Simulation summary

Task: estimate the DFT (PBE) result for H3AlO3 (space group P212121) (+1% biaxial strain in the (001) plane).
Answer: average electron effective mass 0.41 m_0

Q: What does MACE-MPA-0 (machine-learned potential) give for GeSiN2O (space group P21) (under biaxial strain of +1.5% in the (010) plane, other dimensions fixed)?
A: The energy relative to the unstrained structure is 4.449 meV per atom and the mean in-plane stress σ_∥ (positive = tensile) is 3.627 GPa.

Task: estimate the DFT (PBE) result for Zr4ZnGeC2 (space group P-6m2) (uniaxially strained by +2.4% along [11-20]).
Answer: c 14.02 Å, ρ 6.391 g/cc, ⟨d_NN⟩ 2.456 Å, shortest C–neighbor distance in the first coordination shell 2.286 Å, longest C–neighbour distance in the first coordination sphere 2.329 Å and average transverse strain -0.655 %

Task: estimate the MACE-MPA-0+D3(BJ) (machine-learned potential) result for NaHSO4 (space group P21/c) (applied [100]–[010] shear of +1.2%).
Answer: energy relative to the unstrained structure 0.123 meV per atom and shearing stress (τ) 0.275 GPa